Calculated properties

HSE predicts that a germanium–sodium defect pair (Ge_{Si}–Na_{i}) in alpha-quartz SiO2 (charge 0, spin 1/2, about C1 symmetry, nucleus: Si with 4 O at 1.60 to 1.63 Å, 3.06 Å from the atom with the most spin) (remark: this charge is never the stable one; the isotropic part lacks core polarization) has a principal ²⁹Si hyperfine value (smallest in size) of 5.57 MHz, a principal ²⁹Si hyperfine value (middle in size) of 7.36 MHz and a principal ²⁹Si hyperfine value (largest in size) of 8.17 MHz.